- Si, interstitial calcium (Ca_i), total magnetization (μB): 0 for q = +2, 1 for q = +1: DD-r2SCAN (remark: such values missed their lab check) full width at half maximum of the emission band at 0 K for electron capture at charge +2 0.06 eV, emission linewidth at 0 K for hole capture by the +1 charge state 0.07 eV
- alpha-Al2O3, interstitial carbon (C_i), N↑ − N↓ equivalent to 0 μB at q = +4 and 1 μB at q = +3, higher-lying local minimum at q = +4: HSE (remark: the same atoms are lower as another defect; an unsure charge correction; such values missed their lab check) full width at half maximum of the emission band at 0 K for electron capture at charge +4 0.88 eV
- quartz (SiO2) (P3_221), interstitial iridium (Ir_i), total magnetization (μB): 1 for q = 0, 0 for q = -1: DD-r2SCAN (remark: such values missed their lab check) full width at half maximum of the emission band at 0 K for electron capture at charge 0 0.52 eV, emission linewidth at 0 K for hole capture by the -1 charge state 0.54 eV
- monoclinic HfO2 (P2_1/c), oxygen-site phosphorus (P_O), on O bonded to 4 Hf at 2.20 Å on average, magnetization 1 μB per cell at charge +4 and 0 μB per cell at charge +3: HSE (remark: it has rearranged away from the named sites; one charge is never the lowest (negative U); the host also self-traps holes; such values missed their lab check) emission linewidth at 0 K for hole capture by the +3 charge state 0.48 eV